Computed values

HgSiSe3 (P-1) was studied in r2SCAN+rVV10, where its hole effective mass at 7° from the c axis equals 0.50 m0, its hole eff. mass (18° from [110]) equals 1.9 m0 and its hole eff. mass (7° from [1−10]) equals 8.7 m0.
CeTeS (Pnma) was studied in r2SCAN+rVV10, where its E_form equals -1.78 eV atom⁻¹.
Within r2SCAN, Sc5TiC4 (C2/m) is found to have an E_form of -0.62 eV atom⁻¹.
La3Mg4Ga4 (Immm) was studied in r2SCAN, where its plasma frequency ωp equals 2.39 eV, its root mean square (RMS) electron velocity on the Fermi surface equals 4.09 ×10⁵ m/s, its ρ0 × λ equals 38.0 ×10⁻¹⁶ Ω m², its lowest plasma frequency ωp equals 1.50 eV, its ħω_p (max) equals 3.01 eV and its ρλ product along the best axis equals 25.0 ×10⁻¹⁶ Ω m².
Within r2SCAN+rVV10, SiTe2 (I-42d) is found to have a ratio of bulk to shear moduli (K/G) of 1.71, a longitudinal sound velocity of 2.77 km s⁻¹, a speed of sound (transverse waves) of 1.59 km s⁻¹, an average acoustic velocity of 1.77 km s⁻¹, a Debye temperature TD of 164 K and a minimum lattice thermal conductivity of 0.32 W/mK.
MoCrFe (R-3m) was studied in r2SCAN, where its principal EFG component Vzz at the Fe site equals -3.21 ×10²¹ V/m² and its asymmetry parameter η of the Fe EFG tensor equals 0.17.
LiTi3O6 (Cm) was studied in r2SCAN+U, where its E_form equals -3.14 eV atom⁻¹.
Ni3Ga2Te2 (R-3m) was studied in r2SCAN, where its nearest-neighbour bond length d(Ni–Ga) equals 2.46 Å, its shortest Ni–Ni bond length equals 2.46 Å, its nearest-neighbour bond length d(Ni–Te) equals 2.50 Å and its nearest-neighbour bond length d(Ga–Te) equals 3.14 Å.
CeCdBr6 (C2/m) was studied in r2SCAN+rVV10, where its principal EFG component Vzz at the Ce site equals 2.39 ×10²¹ V/m², its asymmetry parameter η of the Ce EFG tensor equals 0.12, its principal EFG component Vzz at the Cd site equals 5.74 ×10²¹ V/m² and its asymmetry parameter η of the Cd EFG tensor equals 0.04.
Within r2SCAN, Li2Zn(CO3)2 (R-3) is found to have an E_above_hull of 19 meV per atom, an atomisation energy per atom of 5.15 eV atom⁻¹ and a ρ of 3.31 g cm⁻³.
CoRh5S8 (F-43m) was studied in HSE06, where its computed E_gap equals 0.79 eV.
SrIr2GeAs (I4mm) was studied in r2SCAN, where its mean imaginary dielectric constant ε₂ due to interband transitions at wavelengths of 800 to 2500 nm equals 18.
Within r2SCAN, Ho6Ni2Sn (Immm) is found to have a L* value of 77, a CIELAB red-green coordinate a* of 2, a b* value of 3 and a chroma (C*ab) of 3.
Mg4TaNb3N8 (R-3m) was studied in r2SCAN, where its bulk modulus K equals 228 GPa.
Ag2HgSeBr2 (Cmc21) was studied in r2SCAN+rVV10, where its number of 4d electrons per silver atom in filled states equals 9.9, its DOS-weighted average of E − E_VBM over occupied Ag 4d states equals -2.66 eV, its number of 5d electrons per mercury atom in filled states equals 9.9, its DOS-weighted average of E − E_VBM over occupied Hg 5d states equals -6.78 eV, its number of 4p electrons per selenium atom in filled states equals 4.7 and its DOS-weighted average of E − E_VBM over occupied Se 4p states equals -2.85 eV.
Within r2SCAN, Sc5Mg4Zr (P4/mmm) is found to have a number of 3d electrons per scandium atom in filled states of 2.0, an EF-referenced center of mass of the occupied Sc 3d partial DOS of -0.91 eV, a number of 4d electrons per zirconium atom in filled states of 3.3 and an EF-referenced center of mass of the occupied Zr 4d partial DOS of -1.03 eV.